Simulation summary

Task: estimate the HSE06 hybrid DFT result for Co on Si's site in diamond cubic Si in Fd-3m (charge -1, spin 1, about Cs symmetry, nucleus: Si with 1 Co at 2.31 Å and 3 Si at 2.33 to 2.38 Å, 2.31 Å from the atom with the most spin, mean of 2 alike) (remark: the isotropic part lacks core polarization).
Answer: isotropic ²⁹Si hyperfine coupling a 14.8 MHz and axial ²⁹Si hyperfine coupling b (A∥ = a + 2b) 2.03 MHz